Simulation summary

Compound; Space group; Case; lab value; Method; Result
ErAcAl4; P6/mmm; -; -; DFT (r2SCAN); "theoretical density 5.92 g cm⁻³; energy above the lowest-energy combination of other phases 49 meV/atom; total DOS at the Fermi energy 0.54 per eV per atom"
ThRu2Si2; I4/mmm; -; -; DFT (PBE); "theoretical density 9.36 g cm⁻³; energy above the lowest-energy combination of other phases -141 meV/atom; cohesive energy (E_coh) 6.72 eV/atom; total DOS at the Fermi energy 0.51 per eV per atom"
Nb2CS2; R-3m; -; -; r2SCAN+rVV10; "theoretical density 5.44 g cm⁻³; cohesive energy (E_coh) 6.53 eV/atom; total DOS at the Fermi energy 0.31 per eV per atom"
ThTe3; P21/m; -; density = 7.44 g/cm³ (ZrSe3 type, monoclinic, X-ray density, X-ray diffraction); rev-vdW-DF2; "theoretical density 7.26 g cm⁻³; energy above the lowest-energy combination of other phases -4 meV/atom"
GdRhAl4Si2; P4/mmm; -; -; DFT (r2SCAN); "theoretical density 5.02 g cm⁻³; energy above the lowest-energy combination of other phases 2 meV/atom; cohesive energy (E_coh) 4.74 eV/atom; total DOS at the Fermi energy 0.26 per eV per atom"
YHSe; R-3m; no spin; -; r2SCAN+rVV10; "theoretical density 4.26 g cm⁻³; cohesive energy (E_coh) 4.45 eV/atom"
ZrTa3C4; Pm-3m; -; -; DFT (r2SCAN); "theoretical density 12.29 g cm⁻³; energy above the lowest-energy combination of other phases 25 meV/atom; cohesive energy (E_coh) 8.27 eV/atom; total DOS at the Fermi energy 0.28 per eV per atom"
Pb2ZnF6; P42/ncm; -; -; DFT (r2SCAN); "theoretical density 7.76 g cm⁻³; cohesive energy (E_coh) 3.95 eV/atom"
CsTaO3; Pbcm; -; -; DFT (r2SCAN); "theoretical density 5.75 g cm⁻³; energy above the lowest-energy combination of other phases 165 meV/atom; cohesive energy (E_coh) 6.12 eV/atom"
HgPo; Fm-3m; -; density = 11.1 g/cm³ (halite type); DFT (PBEsol); "theoretical density 11.62 g cm⁻³; total DOS at the Fermi energy 0.59 per eV per atom"
Na2PbCl6; R-3; -; -; r2SCAN+rVV10; "theoretical density 3.31 g cm⁻³; energy above the lowest-energy combination of other phases 21 meV/atom; cohesive energy (E_coh) 2.94 eV/atom"
TaSiSe; P4/nmm; -; -; DFT (r2SCAN); "theoretical density 8.37 g cm⁻³; cohesive energy (E_coh) 5.68 eV/atom; total DOS at the Fermi energy 0.354 per eV per atom"
BaLa3Pr2Ni6; P21/m; -; -; DFT (r2SCAN); "theoretical density 6.88 g cm⁻³; energy above the lowest-energy combination of other phases 53 meV/atom; total DOS at the Fermi energy 0.72 per eV per atom"
LiInS2; Pna21; -; density = 3.54 g/cm³ (orthorhombic); DFT (r2SCAN); "theoretical density 3.37 g cm⁻³; energy above the lowest-energy combination of other phases -63 meV/atom; cohesive energy (E_coh) 3.61 eV/atom"
PrCoAs2; P21/m; -; -; DFT (r2SCAN); "theoretical density 7.38 g cm⁻³; total DOS at the Fermi energy 0.477 per eV per atom"
LaPt3Zn2; P6/mmm; -; -; DFT (r2SCAN); "theoretical density 13.17 g cm⁻³; energy above the lowest-energy combination of other phases -34 meV/atom; cohesive energy (E_coh) 4.91 eV/atom; total DOS at the Fermi energy 0.39 per eV per atom"
Ru2Pd3; R-3m; -; -; DFT (r2SCAN); "theoretical density 12.11 g cm⁻³; energy above the lowest-energy combination of other phases 196 meV/atom; cohesive energy (E_coh) 4.78 eV/atom; total DOS at the Fermi energy 1.28 per eV per atom"
Na4Y3InO8; C2; -; -; DFT (r2SCAN); "theoretical density 4.73 g cm⁻³; energy above the lowest-energy combination of other phases 23 meV/atom; cohesive energy (E_coh) 5.35 eV/atom"
KAgBr2; P3m1; -; -; r2SCAN+rVV10; "theoretical density 3.94 g cm⁻³; energy above the lowest-energy combination of other phases 89 meV/atom; cohesive energy (E_coh) 2.88 eV/atom"
Ti2CdC; P63/mmc; -; -; r2SCAN+rVV10; "theoretical density 6.19 g cm⁻³; energy above the lowest-energy combination of other phases 15 meV/atom; cohesive energy (E_coh) 5.36 eV/atom; total DOS at the Fermi energy 0.45 per eV per atom"
MgNb2O6; P-31m; -; MgNb2O6 (magnocolumbite, Pbcn): density = 4.99 g/cm³; DFT (r2SCAN); "theoretical density 4.86 g cm⁻³; energy above the lowest-energy combination of other phases 105 meV/atom; cohesive energy (E_coh) 6.40 eV/atom"
Rh6AgGe3Sb; P-6m2; -; -; DFT (PBE); "theoretical density 10.02 g cm⁻³; energy above the lowest-energy combination of other phases 41 meV/atom; cohesive energy (E_coh) 5.00 eV/atom; total DOS at the Fermi energy 0.39 per eV per atom"
LaSI; Pbca; -; density = 5.18 g/cm³ (orthorhombic, X-ray density); r2SCAN+rVV10; "theoretical density 5.19 g cm⁻³; energy above the lowest-energy combination of other phases -17 meV/atom; cohesive energy (E_coh) 5.14 eV/atom"
LaPt3S4; Pmmm; -; -; r2SCAN+rVV10; "theoretical density 9.20 g cm⁻³; energy above the lowest-energy combination of other phases 154 meV/atom; cohesive energy (E_coh) 5.33 eV/atom; total DOS at the Fermi energy 0.61 per eV per atom"